Calculated properties

compound & symmetry & theory & band gap shift due to zero-point motion in a fixed cell, with phonons from r2SCAN [meV] & vibrational correction to E$_{g}$ at 300 K and fixed lattice constants from r2SCAN lattice dynamics [meV] \\
\hline
HfSnO4 & Cmmm & r2SCAN's harmonic phonons & -369 & -425 \\